Q: What does DFT-LDA give for tetragonal Fe2Ni9Pb (P4/mmm)?
A: The electronic density of states near the Fermi level (within about 0.4 eV) is 0.863 states/eV per atom, the spin polarization P close to the Fermi level is -39.60 % and the maximum atom-resolved spin moment is 2.842 Bohr magnetons.

Q: What does r2SCAN meta-GGA give for Ca4FeNi2C5 (C2/m) (-1.5% biaxial strain in the (001) plane) (remark: not the ground state)?
A: The electronic density of states near the Fermi level (within about 0.4 eV) is 0.292 states/eV per atom, the spin polarization P close to the Fermi level is -38.61 % and the maximum atom-resolved spin moment is 2.219 Bohr magnetons.

Q: What does HSE06 hybrid DFT give for monoclinic PtPdV6Si4 (Pm)?
A: The electronic density of states near the Fermi level (within about 0.4 eV) is 0.426 states/eV per atom.

Task: estimate the BEEF-vdW result for trigonal CoGe4 (P3_121) (cell parameters taken from RuGe4).
Answer: electronic density of states near the Fermi level (within about 0.4 eV) 0.344 states/eV per atom

Q: What does HSE06 hybrid DFT give for trigonal Y9Al3SO2 (P-3m1) (uniaxial strain ε = +0.75% along [0001])?
A: The electronic density of states near the Fermi level (within about 0.4 eV) is 0.559 states/eV per atom.

Q: What does DFT (PBEsol) give for monoclinic Ca8Ni3Pt (Pm) (ε = -2.4% along [001], all other strain components zero)?
A: The electronic density of states near the Fermi level (within about 0.4 eV) is 0.716 states/eV per atom, the total energy per atom referenced to zero strain is 2.559 meV atom⁻¹ and the stress along the uniaxial loading direction (positive for tension) is -1.145 GPa.

Task: estimate the r2SCAN meta-GGA result for Nb4Ti4Ru4Al3Ga (P-43m).
Answer: electronic density of states near the Fermi level (within about 0.4 eV) 0.639 states/eV per atom, spin polarization P close to the Fermi level 81.90 % and maximum atom-resolved spin moment 1.202 Bohr magnetons

Task: estimate the DFT-LDA result for orthorhombic CuCoSnSe4 (Imma).
Answer: electronic density of states near the Fermi level (within about 0.4 eV) 0.410 states/eV per atom

Task: estimate the WC result for Fe2InGa3Se8 (C2) (spins ferromagnetic).
Answer: electronic density of states near the Fermi level (within about 0.4 eV) 0.354 states/eV per atom, spin polarization P close to the Fermi level -94.59 % and maximum atom-resolved spin moment 3.277 Bohr magnetons

Q: What does DFT (PBEsol) give for orthorhombic CdSn2Se2Te (Cmc2_1) (cell parameters taken from PbSn2Se2Te)?
A: The electronic density of states near the Fermi level (within about 0.4 eV) is 0.222 states/eV per atom.

Q: What does PBEsol+SOC give for tetragonal Fe2Ru9Cu (P4/mmm)?
A: The electronic density of states near the Fermi level (within about 0.4 eV) is 1.247 states/eV per atom, the maximum atom-resolved spin moment is 1.485 Bohr magnetons and the largest magnitude of the atomic orbital moment μ_L is 0.060 Bohr magnetons.

Q: What does r2SCAN+D3(BJ) give for 4Hb-TaS2 (P6_3/mmc)?
A: The electronic density of states near the Fermi level (within about 0.4 eV) is 0.505 states/eV per atom.

Task: estimate the DFT (PBEsol) result for monoclinic Y6Si2PTe3 (C2/m) (+3% (001) biaxial strain).
Answer: electronic density of states near the Fermi level (within about 0.4 eV) 0.260 states/eV per atom, total energy per atom referenced to zero strain 17.01 meV atom⁻¹ and mean in-plane stress σ_∥ (positive = tensile) 3.395 GPa

Q: What does WC give for tetragonal Cs2CrClBr5 (I4mm) (ISPIN = 1)?
A: The electronic density of states near the Fermi level (within about 0.4 eV) is 0.906 states/eV per atom.

Q: What does r2SCAN+rVV10 give for orthorhombic Fe2Co2Pd4As3P (Fmm2) (shear strain of +2.4% between the [010] and [001] directions)?
A: The electronic density of states near the Fermi level (within about 0.4 eV) is 0.740 states/eV per atom, the total energy per atom referenced to zero strain is 0.670 meV atom⁻¹ and the σ_shear is 0.691 GPa.

Q: What does DFT (PBEsol) give for Fe2Pd3 (Cmcm) (spins up-down-up-down)?
A: The electronic density of states near the Fermi level (within about 0.4 eV) is 1.238 states/eV per atom, the maximum atom-resolved spin moment is 2.926 Bohr magnetons and the total energy with respect to the ferromagnetically initialised state is 158.7 meV per Fe atom.

Task: estimate the WC result for trigonal In2Al4N5Sb (P3m1).
Answer: electronic density of states near the Fermi level (within about 0.4 eV) 0.122 states/eV per atom

Q: What does rMS-RPBEl give for orthorhombic Hf4NbMoN6 (Amm2)?
A: The electronic density of states near the Fermi level (within about 0.4 eV) is 0.309 states/eV per atom.

Q: What does DFT (PBEsol) give for Sc6AsP2Sb3 (C2/m) (-0.5% biaxial strain in the (010) plane)?
A: The electronic density of states near the Fermi level (within about 0.4 eV) is 0.271 states/eV per atom, the total energy per atom referenced to zero strain is 0.491 meV atom⁻¹ and the mean in-plane stress σ_∥ (positive = tensile) is -0.761 GPa.

Q: What does DFT (PBEsol) give for tetragonal FeGaO4 (I4_1md) (-0.8% (001) biaxial strain)?
A: The electronic density of states near the Fermi level (within about 0.4 eV) is 0.339 states/eV per atom, the maximum atom-resolved spin moment is 1.990 Bohr magnetons, the total energy per atom referenced to zero strain is 1.353 meV atom⁻¹ and the mean in-plane stress σ_∥ (positive = tensile) is -2.918 GPa.

Task: estimate the TASK result for tetragonal ordered Fe2Ga0.5Al2.5 (P4/mmm) (moments aligned ferromagnetically).
Answer: electronic density of states near the Fermi level (within about 0.4 eV) 0.779 states/eV per atom, spin polarization P close to the Fermi level -60.97 % and maximum atom-resolved spin moment 2.322 Bohr magnetons

Task: estimate the rVV10 result for trigonal V2Pt2Se5Te3 (P3m1).
Answer: electronic density of states near the Fermi level (within about 0.4 eV) 0.590 states/eV per atom, spin polarization P close to the Fermi level 62.06 % and maximum atom-resolved spin moment 1.543 Bohr magnetons

Q: What does DFT (PBEsol) give for monoclinic Mn4Pd8MgInBi2 (C2/m)?
A: The electronic density of states near the Fermi level (within about 0.4 eV) is 0.452 states/eV per atom, the spin polarization P close to the Fermi level is -19.39 % and the maximum atom-resolved spin moment is 4.031 Bohr magnetons.

Q: What does DFT (PBEsol) give for orthorhombic MnOs6Al5 (Cmmm)?
A: The electronic density of states near the Fermi level (within about 0.4 eV) is 0.589 states/eV per atom.